Computed values

transition-state theory on optB88-vdW//r2SCAN+rVV10 run on amorphous Si3N4 with 4.3 NH2 and 4.3 NH per nm², reaction N-H* + HfCp(NMe2)3 → N-Hf(C5H5)(NMe2)2* + HNMe2 (HfCp(NMe2)3 = (cyclopentadienyl)tris(dimethylamido)hafnium) at a full inhibitor layer of butyltrihydroxysilane (bound by Si(nBu)(OH)3 + NH2* → SiC4H11O3* + NH3; 3.4 per nm²), less one molecule per cell,, 1.16 nm² cell, gas at 10 Pa (remark: not checked against measurements; an unconfirmed saddle; its edge-sharing tetrahedra may be unusually reactive; one patch of a glass that a learned potential made; the reference layer relaxed to a lower form; the slab has a lower form; with estimated vibrations) finished: log10 k_fwd (k_fwd in s⁻¹, adsorbed reactant) at 250 °C = -12.0
harmonic transition-state theory on r2SCAN+rVV10//rev-vdW-DF2 run on C6H6* + O* → cyclo[CCHCHCHCHCH]* + OH* on the Ru(10-11) surface (remark: the same calculation in rev-vdW-DF2 missed its lab check on barriers) finished: log10 of the forward reaction rate per site in s⁻¹ at unit coverages and 200 °C = -2.6, log10 of the forward reaction rate per site in s⁻¹ at unit coverages and 300 °C = 0.1, log10 of the forward reaction rate per site in s⁻¹ at unit coverages and 400 °C = 2.1, log10 of the reverse rate constant in s⁻¹ at 300 °C, per site at unit coverages = 4.1
r2SCAN-D4//ωB97X-D3(BJ) run on gas-phase conversion of Pt(CH3)2(CO)2 to Pt(CH3)Cl(CO)2 via protonolysis by HCl with release of CH4 (remark: the same calculation in ωB97M-V missed its lab check on activation energies) finished: activation enthalpy at 298 K relative to the separated reactants on the singlet surface = 67.3 kJ/mol
ωB97M-V/C-PCM//B3LYP-D4 run on the aqueous cleavage of the Hf-O bond of Hf(OH)3-OZr(OH)3 (a cluster model of doped or mixed HfO2) by HCl, 3 further explicit waters, etchant at 1 mol/L, its parts already together, a path on which the metal first binds the new group (remark: this method missed its lab check; the change with temperature is unreliable; the metal has fewer neighbors than in many solids, so may react far more easily than its film; the metal may hold too few waters; ωB97M-V's barriers on metals are below measured ones; forms with a further bridge, which can be much lower, were left out) finished: log10 of the Eyring rate constant per bond (s⁻¹) at 80 °C and 1 M preassociated etchant = -3.1
scalar-relativistic PBE0 run on Ar–Co pair (neutral atoms, isolated), lowest electronic state found, relative to the separate atoms (remark: not checked against measurements) finished: interatomic potential at 0.2 Å = 9212.5 eV, interatomic potential at 0.25 Å = 5752.8 eV, interatomic potential at 0.3 Å = 3739.0 eV, interatomic potential at 0.35 Å = 2503.1 eV, interatomic potential at 0.4 Å = 1738.8 eV, interatomic potential at 0.45 Å = 1254.1 eV
HSE06 run on Al7BN8 (Cm), B-site P (P(B)), an ordered alloy (remark: the host's gap may be too narrow) finished: (0/2+) defect level above the top of the valence band = 3.33 eV, (0/2+) defect level below the bottom of the conduction band = 1.72 eV, (2−/0) defect level above the top of the valence band = 4.01 eV, (2−/0) defect level below the bottom of the conduction band = 1.04 eV
r²SCAN run on Ru at the coincidence interface of Cu(111) with Ru(0001), one solute atom per 0.72 nm², matched at 13:12 surface cells, rotated by 16.1°, Ru strained by -2.7% and -2.7% (remark: not checked against measurements; an idealized interface, with no sites tried inside the Ru) finished: segregation energy at the most stable site, relative to a substitutional site in bulk Cu (negative = favorable segregation) = -0.40 eV
r²SCAN run on Ti-doped polar orthorhombic ZrO2 (Pca2₁) with Ti on 12.5% of cation sites, stress-free, one quasi-random Zr28Ti4O64 cell, single domain, axis 1 the long one and 3 along the polarization as counted from fluorite (remark: not checked against measurements) finished: piezoelectric coefficient e33 = -2.67 C/m², piezoelectric coefficient e31 = -4.80 C/m², piezoelectric coefficient e32 = -3.28 C/m², piezoelectric coefficient e15 = -0.63 C/m², piezoelectric coefficient e24 = 0.72 C/m²